r²SCAN+rVV10//rev-vdW-DF2 gives NH2 adsorbed on Ir(111) precovered with 7.8 CO per nm² (1.03 nm² cell) (remark: the same calculation in rev-vdW-DF2 missed its lab check on clean surfaces; the layer rearranges into a higher form than its reference, and a lower one may exist) a formation energy with NH₃(g) and H₂(g) as reference states of -0.27 eV and a change in adsorption energy relative to the clean surface (positive = weaker binding) of 0.34 eV.